First-principles data

Crystal	Space group	Case	Functional	Remark	Result
ScNiSn	Pnma	r2SCAN cell and atomic positions, with c > a > b	LAK + Boltzmann transport with a constant mean free path	not checked against measurements	[ρ(B) − ρ(0)]/ρ(0) (orbital, B ⊥ J, mean of three axes, Bλ = 100 T nm) 1.9 %; [ρ(B) − ρ(0)]/ρ(0) (orbital, B ⊥ J, mean of three axes, Bλ = 1000 T nm) 38 %; longitudinal orbital magnetoresistance Δρ/ρ at Bℓ = 100 T nm, averaged over three axes 1.0 %; longitudinal orbital magnetoresistance Δρ/ρ at Bℓ = 1000 T nm, averaged over three axes 18 %
surface reaction Al(CH3)2Cl2* + Cu* → Al(CH3)Cl2* + Cu(CH3)* on the Al-terminated (001) surface of θ-CuAl2	-	-	optB88-vdW//rev-vdW-DF2	this method puts whole depositions too far uphill; the surface itself rearranges	surface reaction energy ΔE, each adsorbate in its own cell 0.01 eV
amorphous indium zinc oxide with an atomic In:Zn ratio of 1:3	-	O atom (neighbours Zn at 1.92 Å (which has 4 O), Zn at 2.01 Å (4 O), Zn at 2.04 Å (4 O), In at 2.09 Å (6 O)), non-defective cell, melt-quench realization 3, spectrum broadened by 1 eV, photon energies calibrated using the experimental ZnO peak	r²SCAN with half a core hole	such values missed their lab check; a learned potential made the glass	O K-edge absorption onset at a cross section of 0.25 Mb 531.74 eV; O K-edge XAS centroid (528–548 eV) 538.94 eV; O K-edge XANES peak energy (peak 1 of 4) 534.0 eV; position of the 2nd of 4 oxygen K-edge absorption peaks 535.9 eV; position of the 3rd of 4 oxygen K-edge X-ray absorption peaks 538.6 eV; 4th peak energy in O K-XANES (of 4 peaks) 542.2 eV
second transition state in the aqueous cleavage of the Si-Si bond of SiH(SiH3)(OH)-SiH3 (a cluster model of silicon) by acid hydrolysis with H3O⁺	-	3 further explicit waters, etchant at 1 mol/L, associative path; at this point: Si-Si breaks and 2 H transfers	B3LYP-D4/C-PCM	-	length of the Si–Si bond to the leaving group 3.091 Å; absolute value of the imaginary frequency 130 cm-1
cubic calcium fluoride	-	Li interstitial	DD-RSH-CAM	this charge state isn't settled	shortest Li–F separation, defect charge +1 2.17 Å
YAG (Y3Al5O12)	Ia-3d	C on O's site	r2SCAN meta-GGA	this charge state isn't settled	shortest C–O separation, defect charge +4 1.28 Å; C displacement from the ideal lattice site, charge state +4 1.71 Å; shortest C–O separation, defect charge +3 1.42 Å; C displacement from the ideal lattice site, charge state +3 1.30 Å; shortest C–O separation, defect charge +2 1.53 Å; C displacement from the ideal lattice site, charge state +2 1.22 Å
MoF6 on H-covered Ru(0001) (θ_H = 1 ML, fcc hollows)	-	adsorbed as the whole molecule, 0.99 per square nanometre	r²SCAN+rVV10	-	surface distortion energy 0.01 eV; adsorbate preparation energy 0.05 eV; interaction energy of the deformed adsorbate and surface -0.64 eV; nonlocal dispersion contribution to the adsorption energy -0.29 eV
the aqueous equilibrium [Sn(H2O)5]²⁺ + H3SiO4⁻ ⇌ [Sn(H3SiO4)(H2O)4]⁺ + H2O	-	ligand, in any protonation state: silicate	r²SCAN-D4/SMD//B3LYP-D4 with no outer waters	the same calculation in ωB97M-V/SMD missed its lab check; the method's mean absolute error on like measurements is 8.8 log units	log10 of the stability constant at 25 °C 16.0
Ag(111) with a terrace Br density of 0.9 per nm²	-	etch step *AgBr + *Br → AgBr2(g) (the Ag is an adatom, and takes Br from the terrace), 1.15 nm² slab cell	rev-vdW-DF2//r²SCAN+rVV10	not checked against measurements	Ea 0.06 eV; reverse barrier from the adsorbed products 0.06 eV
Σ3 (110) twist grain boundary in bcc Mo	-	-	PBEsol + Landauer transport	the same calculation in r2SCAN missed its lab check	areal resistance 0.738 fΩ m²; mean electron reflection probability 46.9 %; ballistic Landauer conductance per unit area 0.6357 ×10¹⁵ S/m²
LiPt	P-6m2	-	TASK	not checked against measurements	ballistic conductance per unit area across the (0001) plane 0.219 ×10¹⁵ S/m²; ballistic conductance per unit area across the (10-10) plane 0.915 ×10¹⁵ S/m²; ballistic conductance per unit area across the (11-20) plane 0.961 ×10¹⁵ S/m²; ballistic conductance per unit area across the (10-11) plane 0.813 ×10¹⁵ S/m²; average Sharvin conductance per unit area over all plane orientations 0.774 ×10¹⁵ S/m²
gaseous Fe(guan)3	-	guan: N,N'-diisopropyl-2-dimethylamidoguanidinato	PBE0-D3(BJ)	a ground state's spin is unsure	energy of the doublet relative to the sextet 68.7 kJ/mol; energy of the quartet relative to the sextet 69.4 kJ/mol
gas-phase reaction Rh(EtCp)(cod) → RhH(cod) + cyclo[C(CHCH3)CHCHCHCH]	-	cod: 1,5-cyclooctadiene	r²SCAN-D4//PBE0-D3(BJ)	the same calculation in ωB97M-V missed its lab check on main-group barriers; the saddle lies below the separated products	Eyring activation enthalpy at 298 K (single step) 305.0 kJ/mol
nickel monoaluminide	Pm-3m	Zr_Al at the (112) APB, R = 1/2[11-1]	PBEsol on r²SCAN geometries	not checked against measurements	segregation energy at the site closest to the fault plane (negative = bound) -0.415 eV
amorphous In-Ga-Zn oxide (In:Ga:Zn = 3:1:1)	-	H atom (of a hydroxyl; nearest O at 1.009 and 1.69 Å; its O has In at 2.20 Å (which has 5 O), In at 2.21 Å (6 O), In at 2.38 Å (6 O)) at interstitial H (charge +1; as a hydroxyl; nearest metals In at 2.6 Å, In at 2.6 Å, In at 2.8 Å, In at 2.9 Å and In at 3.1 Å)	r2SCAN meta-GGA	such values missed their lab check, which had only other elements; a learned potential made the glass	C_Q (e²qQ/h) of ²H 0.178 MHz; EFG asymmetry parameter η 0.03
L21 Pd2HfAl	-	crystal structure from r2SCAN	PBEsol + Boltzmann transport with a constant mean free path	the same calculation in r2SCAN missed its lab check; the lattice has imaginary phonons at 295 K in one or more functionals	ordinary low-field Hall coefficient RH at 295 K (negative for electrons) 0.137 ×10⁻¹⁰ m³/C